First-principles data

| compound | system | method | remark | result |
|---|---|---|---|---|
| an isolated pair of neutral Ar and Fe atoms | lowest electronic state found, spin-unrestricted | scalar-relativistic r2SCAN | spin-contaminated, so the true ground state's may differ | net number of unpaired spins (1.6 Å apart) 2 |
| free pair of neutral aluminum and yttrium atoms | unrestricted formalism, lowest electronic state obtained | scalar-relativistic MP2 | unlike r2SCAN's | net number of unpaired spins (2 Å apart) 0.00; net number of unpaired spins (2.2 Å apart) 4 |
| free pair of neutral phosphorus and argon atoms | unrestricted formalism, lowest electronic state obtained | scalar-relativistic r2SCAN | - | net number of unpaired spins (1 Å apart) 1; net number of unpaired spins (1.1 Å apart) 1; net number of unpaired spins (1.2 Å apart) 1; net number of unpaired spins (1.3 Å apart) 1; net number of unpaired spins (1.4 Å apart) 1; net number of unpaired spins (1.5 Å apart) 1 |
| free pair of neutral lithium and barium atoms | unrestricted formalism, lowest electronic state obtained | scalar-relativistic Hartree-Fock | unlike r2SCAN's | net number of unpaired spins (0.1 Å apart) 5; net number of unpaired spins (0.125 Å apart) 1; net number of unpaired spins (0.35 Å apart) 1; net number of unpaired spins (0.4 Å apart) 1; net number of unpaired spins (2.4 Å apart) 1 |
| an isolated pair of neutral Ar and Pt atoms | lowest electronic state found, spin-unrestricted | scalar-relativistic r2SCAN | - | net number of unpaired spins (0.3 Å apart) 0.00; net number of unpaired spins (0.35 Å apart) 0.00; net number of unpaired spins (0.4 Å apart) 0.00; net number of unpaired spins (0.45 Å apart) 0.00; net number of unpaired spins (0.5 Å apart) 0.00; net number of unpaired spins (0.6 Å apart) 0.00 |
| free pair of neutral lithium atoms | unrestricted formalism, lowest electronic state obtained | scalar-relativistic r2SCAN | - | net number of unpaired spins (0.25 Å apart) 0.00; net number of unpaired spins (0.3 Å apart) 0.00; net number of unpaired spins (0.35 Å apart) 0.00; net number of unpaired spins (0.4 Å apart) 0.00; net number of unpaired spins (0.45 Å apart) 0.00; net number of unpaired spins (0.5 Å apart) 2 |
| an isolated pair of neutral Li and Na atoms | lowest electronic state found, spin-unrestricted | scalar-relativistic PBE0 | unlike r2SCAN's | net number of unpaired spins (0.2 Å apart) 0.00 |
| free pair of neutral tin and iodine atoms | unrestricted formalism, lowest electronic state obtained | scalar-relativistic r2SCAN | spin-contaminated, so the true ground state's may differ | net number of unpaired spins (0.6 Å apart) 1 |
| free pair of neutral nitrogen and magnesium atoms | unrestricted formalism, lowest electronic state obtained | scalar-relativistic ωB97M-V | unlike r2SCAN's | net number of unpaired spins (1.8 Å apart) 3 |
| free pair of neutral hydrogen and zirconium atoms | unrestricted formalism, lowest electronic state obtained | scalar-relativistic LDA | unlike r2SCAN's | net number of unpaired spins (0.4 Å apart) 3; net number of unpaired spins (0.7 Å apart) 1; net number of unpaired spins (1.2 Å apart) 1; net number of unpaired spins (1.3 Å apart) 1; net number of unpaired spins (1.4 Å apart) 1; net number of unpaired spins (1.5 Å apart) 1 |
| free pair of neutral hydrogen and lanthanum atoms | unrestricted formalism, lowest electronic state obtained | scalar-relativistic ωB97M-V | unlike r2SCAN's | net number of unpaired spins (0.125 Å apart) 0.00; net number of unpaired spins (1.4 Å apart) 0.00; net number of unpaired spins (1.5 Å apart) 0.00; net number of unpaired spins (1.6 Å apart) 0.00 |
| free pair of neutral yttrium and zirconium atoms | unrestricted formalism, lowest electronic state obtained | scalar-relativistic r2SCAN | - | net number of unpaired spins (1.3 Å apart) 3; net number of unpaired spins (1.4 Å apart) 3; net number of unpaired spins (1.5 Å apart) 3; net number of unpaired spins (1.6 Å apart) 3; net number of unpaired spins (1.8 Å apart) 1; net number of unpaired spins (2 Å apart) 1 |